1. AgSe in #216, neutral vacancy on the selenium sublattice, supercell of 32 atoms, under silver-rich conditions: PBE+D3(BJ) (remark: doubtful) energy of formation 0.91 eV
2. GeSi₂N₄ in #6, neutral germanium-on-silicon antisite (site 2 of 4), 28-atom cell, chemical potentials of the pure elements: PET-OMat-S (machine-learned potential) energy of formation 2.33 eV
3. Hg₃STe₂ in #156, neutral vacancy on the mercury sublattice (next to 4 Te), 24-atom cell, chemical potentials of the pure elements: MACE-MPA-0 (machine-learned potential) energy of formation 0.67 eV
4. ScNbInC in #187, neutral vacancy on the indium sublattice (next to 6 In and 6 Sc), 32-atom cell, chemical potentials of the pure elements: PBEsol energy of formation 1.73 eV